Calculated properties

ordered Zr$_{0.5}$Ti$_{0.5}$O$_2$ (P2$_1$) | r2SCAN meta-GGA | length of lattice vector a: 4.984 Å | b: 5.069 Å | c-axis lattice parameter: 5.158 Å | density: 5.241 g/cc | mean nearest-neighbor separation: 1.992 Å | β (conventional cell): 99.11 degrees; vs experiment: Zr0.5Ti0.5O2 (orthorhombic, Pbcn): density 5.15 g/cm³ (theoretical density from unit cell)
ordered In$_{0.125}$Ga$_{0.25}$Al$_{0.625}$N (P-42m), Cd$_\text{Al}$ (site 2 of 2), substitution level 1/10 | DFT (PBE) | length of lattice vector a: 4.546 Å | c-axis lattice parameter: 9.174 Å | average distance from the impurity site to the 4 nearest atoms: 2.183 Å | volumetric strain based on volume per atom: 2.914 %
K2ClBr (R-3m), S substituting for Cl, 1 in 7 | r2SCAN meta-GGA | length of lattice vector a: 4.596 Å | c-axis lattice parameter: 22.14 Å | average distance from the impurity site to the 6 nearest atoms: 3.246 Å | volumetric strain based on volume per atom: 0.704 %
WSeTe (P-6m2), Mo substituting for W (next to 6 Te), 1 in 8 | PBE+D3(BJ) | length of lattice vector a: 3.379 Å | c-axis lattice parameter: 13.25 Å | average distance from the impurity site to the 6 nearest atoms: 2.696 Å | volumetric strain based on volume per atom: -0.054 %
Ga$_3$As$_2$Sb (Imm2) | r2SCAN meta-GGA | length of lattice vector a: 4.118 Å | b: 12.35 Å | c-axis lattice parameter: 5.820 Å | density: 5.396 g/cc | mean nearest-neighbor separation: 2.484 Å | mean nearest-neighbour (NN) distance of gallium for a coordination number of 4: 2.523 Å
PdNiGe$_2$ (Pmn2$_1$) | DFT (PBE) | length of lattice vector a: 3.524 Å | b: 5.664 Å | c-axis lattice parameter: 6.096 Å | density: 8.472 g/cc | mean nearest-neighbor separation: 2.437 Å | closest atom–atom distance: 2.429 Å
AuInTe2 (P3m1) | DFT (PBEsol) | length of lattice vector a: 4.543 Å | c-axis lattice parameter: 7.350 Å
Fe$_3$Al (Fm-3m), Zn$_\text{Al}$, substitution level 1/8 | DFT (PBEsol) | length of lattice vector a: 5.662 Å | average distance from the impurity site to the 8 nearest atoms: 2.445 Å | volumetric strain based on volume per atom: 0.119 %